Calculated properties

- IrAl2 (space group Fm-3m): DFT (r2SCAN) theoretical density 8.165 g/cm3, mean nearest-neighbour distance 2.533 Å, unit-cell parameter a 5.851 Å, mean Ir-site bond distance (CN = 8) 2.533 Å
- NiTeMoO6 (space group P21212): r2SCAN+rVV10 (remark: not the ground state) theoretical density 5.473 g/cm3, mean nearest-neighbour distance 1.844 Å, unit-cell parameter a 4.965 Å, b-axis lattice constant 5.277 Å, lattice constant c 8.760 Å, mean Ni-site bond distance (CN = 6) 2.083 Å
- NiRhTe (space group F-43m): DFT-PBEsol theoretical density 9.263 g/cm3, mean nearest-neighbour distance 2.563 Å, unit-cell parameter a 5.919 Å, mean Ni-site bond distance (CN = 4) 2.563 Å
- RaO (space group P63mc): DFT-PBEsol theoretical density 7.284 g/cm3, mean nearest-neighbour distance 2.630 Å, unit-cell parameter a 4.446 Å, lattice constant c 6.445 Å, smallest separation between any radium atom and another atom 2.630 Å
- Pt3CuSn6 (space group R-3m): DFT (r2SCAN) theoretical density 10.50 g/cm3, mean nearest-neighbour distance 2.707 Å, unit-cell parameter a 4.413 Å, lattice constant c 38.27 Å, average distance from the Sn site to its first coordination shell 3.002 Å
- InB6As7 (space group R3): DFT (r2SCAN) theoretical density 5.430 g/cm3, mean nearest-neighbour distance 2.109 Å, unit-cell parameter a 9.295 Å, lattice constant c 8.635 Å, mean In-site bond distance (CN = 4) 2.496 Å
- AgAu2CuIn2 (space group P3m1): DFT-PBEsol theoretical density 12.60 g/cm3, mean nearest-neighbour distance 2.762 Å, unit-cell parameter a 4.631 Å, lattice constant c 5.638 Å, mean Ag-site bond distance (CN = 11) 2.916 Å
- Sc4As3P (space group Pm-3m): DFT-PBEsol theoretical density 4.665 g/cm3, mean nearest-neighbour distance 2.686 Å, unit-cell parameter a 5.372 Å, mean Sc-site bond distance (CN = 6) 2.686 Å
- Ga2Se3 (gallium sesquiselenide) (space group Pnma): r2SCAN+rVV10 theoretical density 4.837 g/cm3, mean nearest-neighbour distance 2.398 Å, unit-cell parameter a 13.69 Å, b-axis lattice constant 3.689 Å, lattice constant c 10.23 Å, average distance from the Ga site to its first coordination shell 2.495 Å
- In2Ga2PSb3 (space group P4mm): DFT-PBEsol theoretical density 6.401 g/cm3, mean nearest-neighbour distance 2.731 Å, unit-cell parameter a 3.886 Å, lattice constant c 13.15 Å, mean P-site bond distance (CN = 6) 2.680 Å
- Ag2Sn3Pb (space group Pn-3m): DFT (r2SCAN) theoretical density 8.222 g/cm3, mean nearest-neighbour distance 2.945 Å, unit-cell parameter a 6.802 Å, mean Ag-site bond distance (CN = 8) 2.945 Å
- Ti4S6TeSe (space group P1): r2SCAN+D3(BJ) theoretical density 3.961 g/cm3, mean nearest-neighbour distance 2.452 Å, unit-cell parameter a 6.495 Å, b-axis lattice constant 6.783 Å, lattice constant c 6.784 Å, mean Ti-site bond distance (CN = 6) 2.495 Å
- V2Pt3 (space group Immm): DFT (r2SCAN) theoretical density 15.92 g/cm3, mean nearest-neighbour distance 2.663 Å, unit-cell parameter a 2.710 Å, b-axis lattice constant 3.826 Å, lattice constant c 13.82 Å, mean V-site bond distance (CN = 12) 2.727 Å
- V3Si5C8 (space group P3m1): DFT-PBEsol theoretical density 3.767 g/cm3, mean nearest-neighbour distance 1.895 Å, unit-cell parameter a 3.090 Å, lattice constant c 20.76 Å, mean V-site bond distance (CN = 4) 1.949 Å
- SrAuIn3 (space group I4mm): DFT (r2SCAN) theoretical density 7.916 g/cm3, mean nearest-neighbour distance 2.906 Å, unit-cell parameter a 4.606 Å, lattice constant c 12.44 Å, mean Au-site bond distance (CN = 5) 2.797 Å
- ZnIrF6 (space group R-3): DFT (r2SCAN) theoretical density 6.204 g/cm3, mean nearest-neighbour distance 1.954 Å, unit-cell parameter a 4.997 Å, lattice constant c 13.80 Å, mean Zn-site bond distance (CN = 6) 2.020 Å